- Sc4BSe3 (space group R-3m): r2SCAN+rVV10 modulus of rigidity (G) 46 GPa, modulus of elasticity in tension 117 GPa
- ZnScMo3O8 (space group Cc): r2SCAN+U modulus of rigidity (G) 49 GPa, modulus of elasticity in tension 132 GPa